Computed values

We ran PBEsol + dilute-defect thermodynamics on interstitial La (La$_\text{i}$) in LaSi$_2$ (#141) (in an interstitial hole (non-split), lowest formation energy among the sites found) (remark: not checked against measurements) and found that its effective (Arrhenius) formation energy at 300 °C (stoichiometric crystal) is 7.52 eV, its effective (Arrhenius) formation energy at 300 °C (0.2 at.% excess La) is 5.46 eV and its effective (Arrhenius) formation energy at 300 °C (0.2 at.% excess Si) is 8.29 eV.
We ran PBE0-D3(BJ)//ωB97X-D3(BJ) on the gas-phase dissociation Rh(MeCp)(C2H4)2 → Rh(C2H4)2 + MeCp (remark: not checked against measurements) and found that its bond dissociation energy at 0 K is 3.32 eV.
When the reaction RhCl(PF3)* → Rh(PF3)* + Cl* on Rh(111) is calculated with optB88-vdW//rev-vdW-DF2 (remark: this method puts whole depositions too far uphill), the reaction energy (each species adsorbed separately) is 0.30 eV.
We ran r²SCAN on O on S's site next to interstitial H in 2H-MoS2 (P63/mmc) (2H polytype, at the measured lattice, charge +1, atom: O with 1 H at 0.98 Å, 3 Mo at 2.17 Å and 1 S at 2.76 Å, part of the defect) and found that its Bader charge of O (ground state) is -1.26 e.
We ran RPBE on the Σ7 (111) twist grain boundary in fluorite CoSi2 (remark: not checked against measurements; may include another fault beside the boundary; a lower structure may exist) and found that its work of separation is 1.72 J/m².
We ran ωB97M-V//ωB97X-D3(BJ) on gaseous GaCl2(OH) (name: dichloro(hydroxo)gallium) and found that its Cl 3p share of the orbital emptied by vertical ionization is 98 % and its root-mean-square radius of the orbital emptied by vertical ionization is 2.1 Å.
We ran LAK on one La atom replacing Ru in the Ru(0001)/a-SiO$_2$/Ru(0001) structure with 1.1 added O per nm² (1.2 Å from the terminating plane of the electrode at interface 1, local bonding 1 O + 9 Ru, density per area 10.5×10¹³ cm⁻²) (remark: one site in one model; the defect moves or rebonds away from this site) and found that its Bader charge of the La atom is 1.64 e.
We ran r2SCAN+rVV10 on one molecule of HF on a freestanding graphene monolayer missing two fused six-membered rings (10 atoms), with one hydrogen atom on each of the 8 pore-edge atoms (remark: r2SCAN+rVV10 missed its lab check on the few such cases measured) and found that its adsorption energy (in its physisorption well, negative if bound) is -0.274 eV and its barrier to pass through the sheet from its physisorption well is 0.247 eV.
We ran B2GP-PLYP-D3(BJ)//ωB97X-D3(BJ) on gaseous ZnEt(CF3) (name: ethyl(trifluoromethyl)zinc) and found that its vertical ionization energy is 9.92 eV.
We ran transition-state theory on optB88-vdW//r2SCAN+rVV10 on the reaction MoCl5 → MoCl4* + Cl* at a full inhibitor layer of iodoethane (bound by EtI + H* → C2H5* + HI; 4.5 per nm²), less one molecule per cell, on amorphous Al$_2$O$_3$ with 7.2 OH/nm² (cell footprint 1.11 nm², gas pressure set to 10 Pa) (remark: not checked against measurements; a higher saddle may lie on the way; a product has no bond to the surface, and might desorb; a surface atom is drawn up, over an unknown barrier; an unconfirmed saddle; one patch of a glass that a learned potential made; other bonds change too; the product can fall back, so it assumes a further step that takes 1 s; the slab has a lower form; with estimated vibrations) and found that its log10 of the net rate per site in s⁻¹, ignoring competing reactions (250 °C) is 1.9, its log10 of the net rate per site in s⁻¹, ignoring competing reactions (400 °C) is -0.9 and its log10 of the net rate per site in s⁻¹, ignoring competing reactions (550 °C) is -3.2.
When Si on In's site in ZnInGaO4 (R3m) (ordered model, charge +1) is calculated with r²SCAN, the distance from Si to O (the 3 nearest O) is 1.85 Å, the stretching force constant between Si and O (the 3 nearest O) is 1.8 eV/Å², the distance from Si to O (the 4th to 6th nearest O) is 1.88 Å and the stretching force constant between Si and O (the 4th to 6th nearest O) is 0.6 eV/Å².
We ran r2SCAN-D4/SMD//B3LYP-D4 with no outer waters on the reaction [Hg(H$_2$O)$_6$]²⁺ + C$_2$H$_2$N$_3$⁻ ⇌ [Hg(C$_2$H$_3$N$_3$)(OH)(H$_2$O)]⁺ + 4 H$_2$O in aqueous solution (ligand, in any protonation state: 1,2,4-triazole) (remark: the same calculation in ωB97M-V/SMD missed its lab check; the method's mean absolute error on like measurements is 8.8 log units) and found that its log10 of the binding constant at 25 °C is 23.2.
When rock-salt MgO with 5 Be for Mg in 16 formula units (one quasi-random cell, stress-free, space group P1, pseudocubic axes a ≤ b ≤ c, single domain at 0 K and fixed strain) is calculated with LDA (remark: not checked against measurements; r2SCAN+rVV10 misses the rise in permittivity seen in real (Be,Mg)O films), the permittivity between fields of ±1 MV/cm (along a) is 12.8, the polarization induced by 1 MV/cm (along a, in the stiffer sense) is 1.01 μC/cm², the energy density stored at 1 MV/cm (along a, in the stiffer sense) is 0.50 J/cm³, the polarization induced by 1 MV/cm (along a, in the softer sense) is 1.07 μC/cm² and the energy density stored at 1 MV/cm (along a, in the softer sense) is 0.54 J/cm³.
We ran PBE0-D3(BJ) on the gas-phase reaction IrF3 + H2 → IrHF2 + HF and found that its magnitude of the transition state's imaginary frequency is 1173 cm-1, its H-H distance in the transition state (breaking bond) is 1.060 Å, its Ir-F distance in the transition state (breaking bond) is 2.009 Å, its F-H distance in the transition state (forming bond) is 1.199 Å and its Ir-H distance in the transition state (forming bond) is 1.710 Å.
We ran scalar-relativistic r2SCAN on an isolated neutral Co–Lu atom pair (lowest-lying state found, measured from the free-atom dissociation limit) (remark: not checked against measurements) and found that its interaction energy (0.7 Å apart) is 666.5 eV, its interaction energy (0.8 Å apart) is 365.9 eV and its interaction energy (0.9 Å apart) is 206.6 eV.
We ran rev-vdW-DF2 on the reaction SiIN(C(CH3)(NCH3))(CH3)* → SiN(C(CH3)(NCH3))(CH3)* + I* on Ni-terminated δ-Ni2Si(100) (axes b < a < c) and found that its Si-I distance in the transition state (breaking bond) is 3.45 Å, its magnitude of the transition state's imaginary frequency (rigid slab) is 8 cm-1, its net Bader charge on the adsorbate in the transition state is 0.19 e and its zero-point correction to the forward barrier is -0.01 eV.
We ran RPBE ΔSCF on r2SCAN+rVV10 geometries on a Cl atom (in ClMoO2; bonded to Mo, and to W of the surface) of reacted MoO2Cl2 (split into ClMoO2 (on W) and Cl (on W)) on bare W(110) (coverage 0.88 per nm²) (remark: not checked against measurements; other products may be lower) and found that its core-level Cl 2p3/2 binding-energy shift (relative to Cl bonded to Mo in gaseous MoO2Cl2, after adding the adsorbate-free surface's work function) is -2.83 eV.
When a substitutional Ti impurity at the vanadium site (Ti$_\text{V}$) in VSi$_2$ (#180) is calculated with r²SCAN (remark: not checked against measurements), the formation energy relative to that of Ti's most stable site (extreme V-rich limit, where a native defect costs no energy) is 0.15 eV, the formation energy relative to that of Ti's most stable site (extreme Si-rich limit, where a native defect costs no energy) is 0.00 eV and the formation energy relative to that of Ti's most stable site (chemical potentials midway between their two extremes) is 0.00 eV.
We ran r2SCAN+rVV10 on the reaction O-H* + MoCl5 → O-MoCl4* + HCl at a full inhibitor layer of (dimethylamino)trimethylsilane (bound by SiMe3(NMe2) + H* → SiC3H9* + C2H7N; 3.4 per nm²), less one molecule per cell, on amorphous TiO$_2$ with 4.1 OH/nm² (A = 1.46 nm² per cell) (remark: not checked against measurements; one patch of a glass that a learned potential made) and found that its transition-state energy (relative to the separated reactants) is -0.20 eV, its activation barrier (from the adsorbed state) is 0.73 eV, its shift of the transition-state energy by the inhibitor (inhibited less uninhibited surface, each at its best site) is 0.78 eV, its reaction energy (from the separated reactants to the adsorbed products) is -1.52 eV and its reaction energy (from the separated reactants to the separated products) is -1.24 eV.
When a substitutional As impurity at the Si site complexed with a substitutional N impurity at the O site (As$_\text{Si}$–N$_\text{O}$) in α-quartz SiO$_2$ (charge +1, spin 1/2, about C1 symmetry, nucleus: O with 2 Si at 1.60 to 1.62 Å, 2.67 Å from the atom with the most spin) is calculated with r2SCAN on HSE06 geometries (remark: in a test radical the isotropic part was over 25% off the all-electron value), the isotropic ¹⁷O hyperfine coupling a is -4.61 MHz and the axial ¹⁷O hyperfine coupling b (A∥ = a + 2b) is -9.51 MHz.
We ran PBEsol (partly with r2SCAN force constants) + T-matrix and Boltzmann transport on C on B's site in cubic BAs (F-43m) (charge +1, no free-carrier scattering, 1e20 defects/cm³) (remark: the same calculation in r2SCAN missed its lab check on dopants that give free carriers) and found that its lattice thermal conductivity at 200 K is 907 W/(m K), its lattice thermal conductivity at 400 K is 508 W/(m K) and its lattice thermal conductivity at 600 K is 309 W/(m K).
We ran scalar-relativistic LDA on an isolated neutral Tc–Au atom pair (lowest-energy state found, separate α and β spatial orbitals) (remark: unlike r2SCAN's) and found that its net number of unpaired spins (0.8 Å apart) is 2, its net number of unpaired spins (1.5 Å apart) is 2 and its net number of unpaired spins (2 Å apart) is 4.
We ran PBEsol on r2SCAN geometries on the coherent twin boundary on (111) in SiC (F-43m) (a rotation twin, under 2% compressive biaxial strain in the plane) (remark: not checked against measurements) and found that its fault energy is -25.6 mJ/m².
We ran LDA on wurtzite-type AlN with lutetium substituted on 33.3% of the cation sites (zero pressure, one Al$_{32}$Lu$_{16}$N$_{48}$ SQS) (remark: the same calculation in r2SCAN+rVV10 missed its lab check) and found that its electromechanical coupling kt² is 18.5 %.